First-principles data

r2SCAN+U predicts that orthorhombic molybdenum(III) oxide (Immm, orthorhombic) has a theoretical density of 6.37 g cm⁻³.

r2SCAN with spin-orbit coupling gives monoclinic NiZr₂S₄ (Cm, monoclinic) a r²SCAN spin-splitting energy ΔE at the VBM of 2 meV, a r2SCAN Rashba coefficient αR at the valence band maximum of 0.10 eV Å, a r2SCAN share of the spin texture along one axis near the VBM of 53 %, an overall single-axis fraction of the VBM spin texture (r2SCAN) of 51 % and a r²SCAN spin-splitting energy ΔE at the CBM of 7 meV.

r2SCAN+rVV10 predicts that CoMn2O5(OH) (P21) has a bulk modulus B of 230 GPa.

HSEsol gives GaBS3 (P61) a volume of 17.0 Å^3/atom.

r2SCAN+rVV10 gives rhombohedral MnRuCl₆ (R3, rhombohedral) a volume of 22.5 Å^3/atom.

r2SCAN+U predicts that tetragonal strontium iron niobate (P4/mbm, tetragonal) has a total magnetic moment per atom of 0.00 Bohr magnetons per atom.

DFT-PBE gives orthorhombic KCuS (Pnma, orthorhombic) a total magnetic moment per atom of 0.00 Bohr magnetons per atom.

DFT-r2SCAN gives YTa2Os3 (P4mm) a maximum magnetic moment on an individual atom of 0.13 μ_B, a saturation magnetization of 0.02 T, a magnitude of the spin polarisation P at the Fermi energy of 0.0 % and a FM stabilisation energy against the most favourable competing order of 2 meV per magnetic atom.